First-principles data

C_O + H near the interface of amorphous Al2O3 on amorphous InGaZn4O7, at a depth of 1.9 Å in amorphous InGaZn4O7 from interface 1; r2SCAN (remark: one site in one model; includes a wider rearrangement of the stack; not checked against measurements); Eb(H) at constant q = +3 (vs. free H atom, Eb > 0 means bound): 2.40 eV; Eb(H) at constant q = +1 (vs. free H atom, Eb > 0 means bound): 3.11 eV; Eb(H) at constant q = -1 (vs. free H atom, Eb > 0 means bound): 2.68 eV
regular Ge-Ge bond with added H near the interface of nitrided GeO2 on Ge(001), d_int = 1.1 Å (in Ge, from interface #2); HSE06 (remark: one site in one model; the passivant doesn't stay bonded at the defect; the defect moves or rebonds away from this site; its depth differs with its charge; not checked against measurements); Eb vs. free H atom (EF = EC of Ge, positive if bound): 2.21 eV
O on N's site with added H near the interface of Si3N4 on the polar faces of GaN, 6.0 Å into the GaN from interface 2, the N face, (000-1), of GaN against Si3N4; r2SCAN (remark: one site in one model; not checked against measurements); Eb(H) at constant q = +1 (vs. free H atom, Eb > 0 means bound): -0.47 eV; binding energy relative to an isolated H atom (positive if bound) with the Fermi level at the valence band maximum of GaN: 2.82 eV; energy cost of removing the bound H as a free atom with EF at mid-gap of GaN: 1.64 eV; H binding energy Eb (free-atom reference, positive if bound, EF at the GaN CBM): 1.17 eV
N on Si's site with added H near the interface of SiO2 on Si(001) (model 3), 3.9 Å into the Si from interface 1; r2SCAN (remark: one site in one model; not checked against measurements); Eb(H) at constant q = 0 (vs. free H atom, Eb > 0 means bound): 3.27 eV; energy required to remove H as a free atom with EF at the top of the Si valence band: 3.27 eV; E_bind (isolated H atom reference, EF = EV + Eg/2 of Si, > 0 if bound): 3.27 eV; Eb vs. free H atom (EF = EC of Si, positive if bound): 2.95 eV
O-deficient site (V_O) with added H close to the a-ZrO2/a-Al2O3 interface, at a depth of 5.4 Å in amorphous ZrO2 from interface 1; HISS (remark: one site in one model; includes a wider rearrangement of the stack; its depth differs with its charge; not checked against measurements); Eb(H) at constant q = 0 (vs. free H atom, Eb > 0 means bound): 2.93 eV; energy released on binding a free H atom, with the Fermi level at the conduction-band minimum of amorphous ZrO2: 3.85 eV
C on N's site with added H near the interface of pseudomorphic Al0.25Ga0.75N on GaN(0001), 3.6 Å into the Al0.25Ga0.75N from interface 1, the Ga face, (0001), of GaN against Al0.25Ga0.75N; HSE06 (remark: one site in one model; not checked against measurements); Eb(H) at constant q = 0 (vs. free H atom, Eb > 0 means bound): 3.45 eV; binding energy relative to an isolated H atom (positive if bound) with the Fermi level at the valence band maximum of GaN: 3.27 eV; energy cost of removing the bound H as a free atom with EF at mid-gap of GaN: 2.73 eV; H binding energy Eb (free-atom reference, positive if bound, EF at the GaN CBM): 1.12 eV
O_C with added H near the interface of SiO2 on the 4H polytype of SiC, (11-20) face, depth 2.5 Å in 4H-SiC, interface 1; HISS (remark: one site in one model; not checked against measurements); Eb(H) at constant q = +1 (vs. free H atom, Eb > 0 means bound): 3.15 eV; Eb(H) at constant q = 0 (vs. free H atom, Eb > 0 means bound): 1.56 eV; hydrogen binding energy referenced to the isolated atom (Fermi energy at the center of the 4H-SiC bandgap, positive if favorable): 3.05 eV; H binding energy relative to the gas-phase atom (positive when bound, electron chemical potential at the 4H-SiC CBM): 2.46 eV
O-deficient site (V_O) with added H close to the a-Al2O3/a-SiO2 interface, at a depth of 5.2 Å in amorphous Al2O3 from interface 1; r2SCAN (remark: one site in one model; includes a wider rearrangement of the stack; its depth differs with its charge; not checked against measurements); energy released on binding a free H atom, with the Fermi level at the conduction-band minimum of amorphous Al2O3: 2.52 eV
W_Ga + H near the interface of amorphous Al2O3 on amorphous InGa3Zn2O8, at a depth of 0.6 Å in amorphous InGa3Zn2O8 from interface 1; r2SCAN (remark: one site in one model; includes a wider rearrangement of the stack; an unsure charge correction; the passivant doesn't stay bonded at the defect; its depth differs with its charge; not checked against measurements); Eb(H) at constant q = +3 (vs. free H atom, Eb > 0 means bound): 0.22 eV; hydrogen binding energy (positive when bound, relative to the free atom) for EF at the top of the valence band of amorphous InGa3Zn2O8: 4.69 eV; binding energy of H relative to a free H atom (positive if bound), Fermi level at midgap of amorphous InGa3Zn2O8: 3.83 eV; energy released on binding a free H atom, with the Fermi level at the conduction-band minimum of amorphous InGa3Zn2O8: 2.98 eV
near-interface V_As–H defect at Al2O3 on the cation-terminated In0.5Ga0.5As(001) surface, interface 1 (cation-terminated upper (001) face of In0.5Ga0.5As under Al2O3), 4.9 Å into In0.5Ga0.5As; HISS (remark: one site in one model; not checked against measurements); Eb(H) at constant q = +2 (vs. free H atom, Eb > 0 means bound): 3.29 eV
V_O–H complex near the Ge(001)/Al2O3 interface, 0.4 Å into amorphous Al2O3 from interface 1, the upper Ge(001) face against Al2O3; r2SCAN (remark: one site in one model; includes a wider rearrangement of the stack; not checked against measurements); energy required to remove H as a free atom with EF at the top of the Ge valence band: 3.35 eV; E_bind (isolated H atom reference, EF = EV + Eg/2 of Ge, > 0 if bound): 3.22 eV; Eb vs. free H atom (EF = EC of Ge, positive if bound): 3.09 eV
V_O–H complex near the Si(001)/Si4O5N2 interface, at a depth of 0.6 Å in amorphous Si4O5N2 from interface 1; r2SCAN (remark: one site in one model; not checked against measurements); Eb(H) at constant q = +1 (vs. free H atom, Eb > 0 means bound): 4.02 eV; Eb(H) at constant q = 0 (vs. free H atom, Eb > 0 means bound): 3.10 eV; Eb(H) at constant q = -1 (vs. free H atom, Eb > 0 means bound): 4.09 eV; energy required to remove H as a free atom with EF at the top of the Si valence band: 3.20 eV; E_bind (isolated H atom reference, EF = EV + Eg/2 of Si, > 0 if bound): 3.17 eV; Eb vs. free H atom (EF = EC of Si, positive if bound): 3.55 eV
Si_Hf + H near the interface of amorphous HfO2 on amorphous InGaZnO4, at a depth of 2.6 Å in amorphous HfO2 from interface 1; HSE06 (remark: one site in one model; includes a wider rearrangement of the stack; not checked against measurements); hydrogen binding energy (positive when bound, relative to the free atom) for EF at the top of the valence band of amorphous InGaZnO4: 5.47 eV; binding energy of H relative to a free H atom (positive if bound), Fermi level at midgap of amorphous InGaZnO4: 4.16 eV
P on Si's site with added H near the interface of pseudomorphic Si0.5Ge0.5 on Si(001), 3.4 Å into the Si from interface 1; r2SCAN (remark: one site in one model; the passivant doesn't stay bonded at the defect; its depth differs with its charge; not checked against measurements); binding energy relative to an isolated H atom (positive if bound) with the Fermi level at the valence band maximum of Si0.5Ge0.5: 1.21 eV; energy cost of removing the bound H as a free atom with EF at mid-gap of Si0.5Ge0.5: 1.42 eV; H binding energy Eb (free-atom reference, positive if bound, EF at the Si0.5Ge0.5 CBM): 1.62 eV
Si vacancy with added H near the interface of pseudomorphic Si0.75Ge0.25 on Si(001), 3.4 Å deep in Si0.75Ge0.25, measured from interface 1; HISS (remark: one site in one model; not checked against measurements); Eb(H) at constant q = +1 (vs. free H atom, Eb > 0 means bound): 3.22 eV; Eb(H) at constant q = -2 (vs. free H atom, Eb > 0 means bound): 2.35 eV; binding energy relative to an isolated H atom (positive if bound) with the Fermi level at the valence band maximum of Si0.75Ge0.25: 3.22 eV; H binding energy Eb (free-atom reference, positive if bound, EF at the Si0.75Ge0.25 CBM): 2.56 eV
an O vacancy with added H near the interface of Al2O3 on GaN(0001), 1.1 Å into the amorphous Al2O3 from interface 2, the N face, (000-1), of GaN against Al2O3; HSE06 (remark: one site in one model; the defect moves or rebonds away from this site; includes a wider rearrangement of the stack; not checked against measurements); Eb(H) at constant q = -1 (vs. free H atom, Eb > 0 means bound): 2.19 eV
N dangling-bond site backed by two Si with H added, close to the Si3N4/polar-Al0.25Ga0.75N interfaces, 2.6 Å inside the a-Si3N4 layer, measured from interface 2 with the N-face (000-1) of Al0.25Ga0.75N; HSE06 (remark: one site in one model; a lower structure may be missing; a form with H as a separate proton is probably lower; not checked against measurements); Eb(H) at constant q = 0 (vs. free H atom, Eb > 0 means bound): 4.19 eV; binding energy relative to an isolated H atom (positive if bound) with the Fermi level at the valence band maximum of Al0.25Ga0.75N: 2.04 eV
C_O + H near the interface of amorphous SiO2 on amorphous InGaZnO4, at a depth of 1.2 Å in amorphous SiO2 from interface 1; HSE06 (remark: one site in one model; includes a wider rearrangement of the stack; an unsure charge correction; the passivant doesn't stay bonded at the defect; not checked against measurements); binding energy of H relative to a free H atom (positive if bound), Fermi level at midgap of amorphous InGaZnO4: 3.60 eV
Ge dangling bond (Ge_3≡Ge•) with added H near the SiO2/Ge(001) interface, d_int = 1.0 Å (in Ge, from interface #2); HSE06 (remark: one site in one model; a lower structure may be missing; not checked against measurements); Eb(H) at constant q = 0 (vs. free H atom, Eb > 0 means bound): 3.09 eV; energy required to remove H as a free atom with EF at the top of the Ge valence band: 3.02 eV; E_bind (isolated H atom reference, EF = EV + Eg/2 of Ge, > 0 if bound): 2.69 eV; Eb vs. free H atom (EF = EC of Ge, positive if bound): 2.36 eV
Sn on Ga's site with added H near the interface of amorphous SiO2 on β-Ga2O3(-201), 2.6 Å into the β-Ga2O3 from interface 1; HISS (remark: one site in one model; includes a wider rearrangement of the stack; not checked against measurements); binding energy (positive if bound) relative to a free H atom (Fermi level at the CBM of β-Ga2O3): 2.26 eV
Ga dangling bond (backed by three N) after H addition, near the interface of SiO2 on the polar faces of Al0.25Ga0.75N, Al0.25Ga0.75N side of interface 1 with SiO2 (Al0.25Ga0.75N(0001), metal polarity), distance 0.6 Å; HSE06 (remark: one site in one model; a lower structure may be missing; not checked against measurements); energy cost of removing the bound H as a free atom with EF at mid-gap of Al0.25Ga0.75N: 2.11 eV; H binding energy Eb (free-atom reference, positive if bound, EF at the Al0.25Ga0.75N CBM): 3.33 eV
a P vacancy with added H near the interface of Al2O3 on In-terminated InP(001), 2.0 Å into the InP from interface 1, the upper cation-terminated (001) face of InP against Al2O3; HISS (remark: one site in one model; includes a wider rearrangement of the stack; the passivant doesn't stay bonded at the defect; its depth differs with its charge; not checked against measurements); energy cost of removing the bound H as a free atom with EF at mid-gap of InP: 1.98 eV
a regular Si-Si bond with added H near the interface of SiO2 on relaxed Si0.25Ge0.75(001), 0.7 Å into the Si0.25Ge0.75 from interface 2; HSE06 (remark: one site in one model; not checked against measurements); Eb(H) at constant q = 0 (vs. free H atom, Eb > 0 means bound): 1.16 eV; binding energy relative to an isolated H atom (positive if bound) with the Fermi level at the valence band maximum of Si0.25Ge0.75: 1.64 eV
N on Si's site with added H near the interface of SiO2 on Si0.75Ge0.25(001) strained to Si, 8.1 Å deep in Si0.75Ge0.25, measured from interface 1; HISS (remark: one site in one model; the passivant doesn't stay bonded at the defect; not checked against measurements); Eb(H) at constant q = 0 (vs. free H atom, Eb > 0 means bound): 2.82 eV; binding energy relative to an isolated H atom (positive if bound) with the Fermi level at the valence band maximum of Si0.75Ge0.25: 2.61 eV; energy cost of removing the bound H as a free atom with EF at mid-gap of Si0.75Ge0.25: 2.82 eV; H binding energy Eb (free-atom reference, positive if bound, EF at the Si0.75Ge0.25 CBM): 2.53 eV